First-principles data

[r2SCAN] Ti3CuC (Pm-3m): G-modulus = 121 GPa, modulus of elasticity = 292 GPa
[r2SCAN] Na2CoP (P4/nmm): G-modulus = 16 GPa, modulus of elasticity = 38 GPa
[r2SCAN] stannite copper cadmium tin selenide: G-modulus = 22 GPa, modulus of elasticity = 59 GPa
[r2SCAN] Li2PdIn (F-43m): G-modulus = 22 GPa, modulus of elasticity = 59 GPa
[r2SCAN+rVV10] Tl2GeTe5 (I4/mcm), no spin: G-modulus = 11.2 GPa, modulus of elasticity = 29.3 GPa
[r2SCAN+rVV10] tungsten dichloride dioxide (Cc): G-modulus = 18 GPa, modulus of elasticity = 47 GPa
[r2SCAN] ZrHg3SnTe (P4/nmm): G-modulus = 11 GPa, modulus of elasticity = 29 GPa
[r2SCAN] HfTa5SnSb (Pmm2): G-modulus = 44 GPa, modulus of elasticity = 122 GPa
[r2SCAN] LaAu2ZnSi (I4mm): G-modulus = 39.1 GPa, modulus of elasticity = 104 GPa
[r2SCAN+rVV10] TlCr2F7 (C2/m): G-modulus = 26 GPa, modulus of elasticity = 62 GPa
[r2SCAN] Lu3InB (Pm-3m): G-modulus = 51.7 GPa, modulus of elasticity = 124 GPa
[r2SCAN] SrCa2Ge2O7 (I4/mmm): G-modulus = 107 GPa, modulus of elasticity = 266 GPa
[r2SCAN] CaHgGe (P63mc): G-modulus = 35 GPa, modulus of elasticity = 87 GPa
[PBE] MnP-type tungsten phosphide (Pnma): G-modulus = 119 GPa, modulus of elasticity = 303 GPa
[r2SCAN+rVV10] molybdenum trioxide (P-1): G-modulus = 43 GPa, modulus of elasticity = 103 GPa
[r2SCAN] Li4BN2I (I41/amd): G-modulus = 12 GPa, modulus of elasticity = 31 GPa
[r2SCAN] GdGaAl (P63/mmc): G-modulus = 53 GPa, modulus of elasticity = 128 GPa
[PBE] alpha-LiGaO2 (R-3m): G-modulus = 72.6 GPa, modulus of elasticity = 182 GPa
[r2SCAN+rVV10] AgAu2I3 (Cmc21): G-modulus = 5 GPa, modulus of elasticity = 13 GPa
[r2SCAN] Tl2PdSe2 (Pbam): G-modulus = 10 GPa, modulus of elasticity = 26 GPa
[r2SCAN] L21 Ni2TiGa: G-modulus = 56.2 GPa, modulus of elasticity = 153 GPa
[r2SCAN+rVV10] lead cyanamide (Pnma): G-modulus = 15 GPa, modulus of elasticity = 40 GPa
[r2SCAN] Li6Mg4O7 (R-3m): G-modulus = 99.5 GPa
[r2SCAN+rVV10] AgYTe2 (P-421m): G-modulus = 23 GPa, modulus of elasticity = 59 GPa